Simulation summary

- gaseous NiPr, name: isopropylnitrene: ωB97X-D3(BJ) shortest C-H bond length 1.091 Å, longest C-H bond length 1.104 Å, C-C bond length 1.537 Å, C-N bond length 1.419 Å
- gaseous isoprene⁺, doublet, cation of: 2-methyl-1,3-butadiene: ωB97X-D3(BJ) shortest C-H bond length 1.095 Å, longest C-H bond length 1.102 Å, shortest C-C bond length 1.379 Å, longest C-C bond length 1.498 Å
- gaseous C5Me5⁻, singlet, anion of: pentamethylcyclopentadienyl radical: ωB97X-D3(BJ) shortest C-H bond length 1.104 Å, longest C-H bond length 1.110 Å, shortest C-C bond length 1.419 Å, longest C-C bond length 1.509 Å
- gaseous HNiPr2, name: diisopropylamine: ωB97X-D3(BJ) shortest C-H bond length 1.101 Å, longest C-H bond length 1.111 Å, C-C bond length 1.528 Å, C-N bond length 1.465 Å, N-H bond length 1.015 Å